DFT (r2SCAN) predicts that Bi₂AuAg₂Cs₃(001) surface (space group C2/m, No. 12) has an IP of 2.64 eV. DFT (r2SCAN) gives FeNaO₂(120) surface (space group Fdd2, No. 43) an IP of 4.14 eV.